Formula	Symmetry	Theory	Result
UCuP2	P4/nmm	r2SCAN meta-GGA	elastic constant C13 76.48 GPa; elastic constant C33 191.1 GPa; elastic constant C44 68.99 GPa; largest spin moment on one atom 2.189 μB; Poisson's ratio (Hill average) 0.263; longitudinal speed of sound in a polycrystal 4.736 km/s
tetragonal Cu4Y2Sb5	I4/mmm	PET-OMAD-S (machine-learned potential)	elastic constant C44 17.26 GPa; Poisson's ratio (Hill average) 0.361; longitudinal speed of sound in a polycrystal 3.834 km/s; transverse speed of sound in a polycrystal 1.789 km/s; elastic Debye temperature 218.3 K